Calculated properties

r2SCAN+U predicts that the (110) surface of NiGeO3 (space group Pbca) has a surface energy of 1.21 J/m2.
r2SCAN gives the trigonal Os3Tc2C (10-10) surface (space group P-3m1) a surface energy of 3.48 J/m2.
r2SCAN gives the trigonal PbAs2O6 (10-11) surface (space group P-31m) a surface energy of 0.57 J/m2.
r2SCAN gives the (111) surface of AgSe (space group Pbca) (remark: may be polar) a surface energy of 0.31 J/m2.
r2SCAN predicts that the triclinic GeSiB2As4O13 (1-10) surface (space group P1) (remark: may be polar) has a surface energy of 0.59 J/m2.
r2SCAN gives the (102) surface of HfTa2Sb (space group P42/mmc) a surface energy of 1.73 J/m2.
r2SCAN gives the tetragonal Al6Cu2Ni (001) surface (space group I4/mmm) (spin-paired calculation) a surface energy of 1.60 J/m2.
r2SCAN predicts that the rhombohedral Sc3PbTe6 (01-18) surface (space group R-3) has a surface energy of 0.30 J/m2.
PBEsol predicts that the tetragonal In2La3Ca (001) surface (space group P4/mmm) has a surface energy of 0.90 J/m2.
r2SCAN gives the cubic PdCo7Fe8 (211) surface (space group Pm-3m) a surface energy of 2.67 J/m2.
r2SCAN+rVV10 gives the monoclinic Ga3InS4 (10-1) surface (space group P21/m) (remark: may be polar) a surface energy of 0.47 J/m2.
r2SCAN+rVV10 gives the cubic In3CaN4 (110) surface (space group P-43m) a surface energy of 1.24 J/m2.
r2SCAN predicts that the monoclinic Be4Hg3Te7 (30-1) surface (space group C2) has a surface energy of 0.28 J/m2.
r2SCAN gives the CaGeO3 perovskite (120) surface (space group Pnma) a surface energy of 1.15 J/m2.
r2SCAN gives the tetragonal AlReSi (102) surface (space group P4/nmm) a surface energy of 2.62 J/m2.
r2SCAN gives the hexagonal CaSiTeO6 (11-24) surface (space group P6322) a surface energy of 1.14 J/m2.
r2SCAN+rVV10 predicts that the (010) surface of RbKPdP2 (space group Cmcm) has a surface energy of 0.34 J/m2.
r2SCAN+rVV10 predicts that the orthorhombic NF3 (210) surface (space group Pnma) has a surface energy of 0.08 J/m2.
r2SCAN gives the triclinic GaCuGeSiAs2P2 (1-10) surface (space group P1) (remark: may be polar) a surface energy of 0.90 J/m2.
r2SCAN gives the hexagonal CuNiSi (10-13) surface (space group P63/mmc) (spin-paired calculation) a surface energy of 1.45 J/m2.
r2SCAN predicts that the (01-11) surface of W2Re6B (space group P-3m1) has a surface energy of 2.41 J/m2.
r2SCAN predicts that the (103) surface of ScTi2N3 (space group Immm) has a surface energy of 1.45 J/m2.
r2SCAN+rVV10 gives the monoclinic Cs4Te2Se3S (021) surface (space group Pm) a surface energy of 0.31 J/m2.
r2SCAN+rVV10 gives the monoclinic InGeTe2 (011) surface (space group P21/c) a surface energy of 0.28 J/m2.